{"formula": "monoclinic HfZrO₄ (001) [ferroelectric hafnia (100)] on a rhombohedral CdCN₂ (011̄2) substrate", "xc": "r²SCAN+rVV10 with HSE06 band edges", "barrier height for holes going from HfZrO₄ to CdCN₂ [eV]": -1.51, "barrier height for electrons going from CdCN₂ to HfZrO₄ [eV]": 0.61}
{"formula": "Fm-3m CaF2(110) on Pa-3 SrN2O6(110)", "xc": "r²SCAN+rVV10 with HSE06 band edges", "barrier height for holes going from CaF₂ to SrN₂O₆ [eV]": -0.93, "barrier height for electrons going from SrN₂O₆ to CaF₂ [eV]": 2.78}
{"formula": "hexagonal CaTa₄O₁₁ (112̄0) on a trigonal CaMg₂N₂ (0001) substrate", "xc": "r²SCAN+rVV10 with HSE06 band edges", "barrier height for holes going from CaTa₄O₁₁ to CaMg₂N₂ [eV]": -1.97, "barrier height for electrons going from CaMg₂N₂ to CaTa₄O₁₁ [eV]": -0.32}
{"formula": "tetragonal AgAlSe₂ (110) on a tetragonal AlInP₂ (100) [zincblende (110)] substrate, coincidence cell 2", "xc": "r²SCAN+rVV10 with HSE06 band edges", "remark": "this method missed its lab check", "barrier height for holes going from AgAlSe₂ to AlInP₂ [eV]": -0.35, "barrier height for electrons going from AlInP₂ to AgAlSe₂ [eV]": -0.23}